Simulation summary

compound & space group & system & method & elastic strain energy [meV per atom] & average in-plane stress (tensile positive) [GPa] \\
\hline
tetragonal SrSbSe$_{2}$F & P4/nmm, tetragonal & (001) in-plane biaxial strain of +2.4% & revPBE+D3(BJ) & 9.034 & 2.448 \\